Computed values

| Crystal | Theory | Shortest bond from adsorbate Ru to surface Ru [Å] | Shortest bond from adsorbate C to surface Ru [Å] | Ru-C bond length within the adsorbate [Å] | C-O bond length within the adsorbate [Å] |
|---|---|---|---|---|---|
| Ru(CO) on the (10-15) surface of ruthenium | rev-vdW-DF2 | 2.47 | 2.24 | 2.01 | 1.19 |